Crystal  Case  Method  Remark  Hf···O separation of the attacked centre and the leaving atom [angstrom]  Distance between the attacked Hf and the S of the molecule [angstrom]  Distance of the transferred hydrogen atom from the molecule's sulfur atom [angstrom]  d(O_leaving–H_transferred) [angstrom]
amorphous-phase HfO2  reaction Hf-O + H2S → Hf-SH + H-O of one molecule with one Hf-O bond, at one 2.08 Å bond picked for a low transition state and for a low product, with the attacked Hf bonded to 6 O, and the leaving O to 3 Hf at angles of 106° and 147° to the bond, with the molecule beside it, before it reacts  r2SCAN+rVV10  a learned potential made the glass; other bonds change too  2.08  2.76  1.38  3.04